Simulation summary

PrGdV2O8 [I-4m2] was studied in r²SCAN, where its site moments without the 4f moments of Pr (Gd) equals 6.89 μB. CePrBr5 [P21/m] was studied in r2SCAN+rVV10, where its site moments without the 4f moments of Pr (Ce) equals 1.26 μB and its site moments without the 4f moments of Pr (Pr) equals 0.14 μB.